LDA gives a neutral Mg vacancy (V_{Mg}) in perovskite KMgF₃ (Pm3̄m) (40-atom supercell, elemental reference states) a defect formation energy of 13.53 eV.

SevenNet-0+D3(BJ) (machine-learned potential) predicts that a neutral S vacancy (V_{S}) (site 3 of 3) in Zr₂Sn₂S₅Se₃ (Cm) (24-atom supercell, elemental reference states) has a defect formation energy of 1.61 eV.

PBE+D3(BJ) gives a neutral W vacancy (V_{W}) in NbWS₄ (P6̄m2) (24-atom supercell, elemental reference states) a defect formation energy of 6.32 eV.

PBEsol gives a neutral Pt antisite on the Ti site (Pt_{Ti}) (11-fold site) in Ti₂PtNiSi₂ (Pmn2₁) (24-atom supercell, elemental reference states) a defect formation energy of 1.67 eV.

BLYP predicts that a neutral Zr antisite on the Ti site (Zr_{Ti}) in ordered Zr₀.₅Ti₀.₅N (R3̄m) (28-atom supercell, elemental reference states) (remark: doubtful: it includes the strain energy of another functional's geometry) has a defect formation energy of 0.46 eV.

LDA gives a neutral P vacancy (V_{P}) (site 2 of 3) in Ga₃AlP₃As (R3m) (32-atom supercell, elemental reference states) (remark: doubtful: it includes the strain energy of another functional's geometry) a defect formation energy of 3.25 eV.

PET-MAD-S 1.6 (machine-learned potential) predicts that a neutral C vacancy in Si4C3Ge (P-43m) (64-atom cell, from the pure elements) has a defect formation energy of 0.34 eV.

MACE-MPA-0 (machine-learned potential) predicts that a neutral Si vacancy (V_{Si}) (site 6 of 7) in ordered Ge₀.₂₅Si₁.₇₅C (P3m1) (36-atom supercell, elemental reference states) (remark: doubtful: it includes the strain energy of another functional's geometry) has a defect formation energy of -0.96 eV.

PET-OMat-S (machine-learned potential) predicts that a neutral Ga antisite on the P site (Ga_{P}) (site 2 of 4) in ordered Ga₀.₂₅Al₀.₇₅P (P1) (32-atom supercell, elemental reference states) has a defect formation energy of 3.28 eV.

PBE predicts that a neutral Ga vacancy in Ga3AlN4 (P-43m) (32-atom cell, from the pure elements) has a defect formation energy of 6.91 eV.

LDA gives a neutral Ga vacancy (V_{Ga}) in InGaSSe (P6̄m2) (32-atom supercell, elemental reference states) (remark: doubtful: it includes the strain energy of another functional's geometry) a defect formation energy of 2.91 eV.

PET-MAD-S 1.6 (machine-learned potential) gives a neutral Ca vacancy (V_{Ca}) in CaCu₅ (P6/mmm) (36-atom supercell, Cu-rich conditions) a defect formation energy of 2.15 eV.

PBEsol predicts that a neutral Nb antisite on the Si site (Nb_{Si}) (site 1 of 3) in NbSi₃C₄ (R3m) (32-atom supercell, elemental reference states) has a defect formation energy of 1.78 eV.

MACE-MPA-0 (machine-learned potential) predicts that a neutral Zr antisite on the Ti site (Zr_{Ti}) (site 2 of 2) in HfZrTi₂O₈ (I4̄m2) (36-atom supercell, elemental reference states) has a defect formation energy of 0.85 eV.

MACE-MPA-0 (machine-learned potential) gives a neutral Zn vacancy (V_{Zn}) in ordered Mg₀.₅Zn₀.₅O (P3m1) (36-atom supercell, elemental reference states) a defect formation energy of 4.13 eV.

MACE-MPA-0+D3(BJ) (machine-learned potential) predicts that a neutral Ti antisite on the Pt site (Ti_{Pt}) (next to 3 Ge, 1 Si and 4 Ti) in Ti₂Pt₂GeSi (R3m) (24-atom supercell, elemental reference states) has a defect formation energy of 3.54 eV.

PW91 gives neutral interstitial Li (Liᵢ) in ordered Ge₀.₂₅Si₀.₇₅O₂ (Cmmm) (24-atom supercell, elemental reference states) (remark: doubtful: it includes the strain energy of another functional's geometry) a defect formation energy of 2.86 eV.

LDA predicts that a neutral Si-on-Ge antisite in Ge3Si3N8 (P-6) (28-atom cell, from the pure elements) (remark: doubtful: it includes the strain energy of another functional's geometry) has a defect formation energy of -2.53 eV.

vdW-DF-C09 predicts that a neutral Sb vacancy (V_{Sb}) (site 3 of 3) in BiSb₃SeTe₅ (Cm) (30-atom supercell, elemental reference states) (remark: doubtful: it includes the strain energy of another functional's geometry) has a defect formation energy of 1.54 eV.

PET-OMat-S (machine-learned potential) predicts that neutral interstitial H (Hᵢ) in orthorhombic PtSi (Pnma) (32-atom supercell, Si-rich conditions) has a defect formation energy of 1.46 eV.

r2SCAN gives a neutral N vacancy (next to 3 Nb and 3 Ti) in Ti2NbMoN4 (P-3m1) (32-atom cell, from the pure elements) a defect formation energy of 3.28 eV.

PBE gives a neutral As vacancy in Al3AsSb2 (P-4m2) (24-atom cell, from the pure elements) (remark: doubtful) a defect formation energy of 3.23 eV.

MACE-MPA-0 (machine-learned potential) gives a neutral Te vacancy (V_{Te}) in a sheet of HfSTe (in-plane strain ε_xx = ε_yy = +2%, 36 atoms per cell, elemental reference states) a defect formation energy of 1.60 eV.

MACE-MPA-0 (machine-learned potential) gives a neutral O vacancy (V_{O}) (next to 2 Al and 1 Ga) in InGa₂AlO₆ (Cm) (30-atom supercell, elemental reference states) a defect formation energy of 4.62 eV.